Formula; Case; Method; Remark; Enthalpy relative to the separated reactants at 298 K [kJ mol⁻¹]
reactant complex of the gas-phase oxidative addition Ru(tmm)(CO)2 + SiH2Cl2 → Ru(SiH2Cl)(tmm)Cl(CO)2; "singlet; tmm: trimethylenemethane"; r2SCAN-D4//ωB97X-D3(BJ); not checked against measurements; -127.0
the reactant complex of the gas-phase reaction MoOF4 + cyclo[OSiH2OSiH2OSiH2OSiH2] → MoO(OSiH2OSiH2OSiH2OSiH2F)F3; "singlet; second reactant: a molecular model of a siloxane ring of four Si; surface modeled: silica"; PBE0-D3(BJ)//ωB97X-D3(BJ); not checked against measurements; -48.2
gas-phase RhH(CO)4 + SiH2 → Rh(SiH3)(CO)4 insertion intermediate; total spin 0, having both the existing and the new bonds; PW6B95-D3(BJ)//ωB97X-D3(BJ); not checked against measurements; -77.9
reactant complex of the gas-phase reaction Hf(MeCp)2(CH3)2 + HOSiH2OSiH2OH → Hf(OSiH2OSiH2OH)(MeCp)(CH3)2 + MeCpH; "singlet; path: direct proton transfer from the second OH; second reactant: a molecular model of a pair of neighbouring silanols; surface modeled: silica; MeCpH: 1-methylcyclopentadiene"; PW6B95-D3(BJ)//ωB97X-D3(BJ); not checked against measurements; -33.8
the product complex of the gas-phase ligand exchange Ti(CH3)Cl3 + AlH3 → TiHCl3 + AlH2(CH3); singlet; ωB97M-V//ωB97X-D3(BJ); not checked against measurements; -97.0
reactant complex of the gas-phase abstraction Co(tmeda)Cl2 + CH3 → Co(tmeda)Cl + CH3Cl; "triplet; tmeda: tetramethylethylenediamine"; PBE0-D3(BJ)//ωB97X-D3(BJ); "not checked against measurements; spin-contaminated"; -43.6
encounter complex in the gas-phase protolytic reaction of Ga(C2H5)3 with CH3OH yielding Ga(C2H5)2(CH3O) and C2H6; total electron spin 0; PW6B95-D3(BJ)//ωB97X-D3(BJ); not checked against measurements; -47.6
product complex of the gas-phase silylation InCp + SiH4 → In(SiH3) + CpH; total electron spin 0; ωB97M-V//ωB97X-D3(BJ); not checked against measurements; 117.1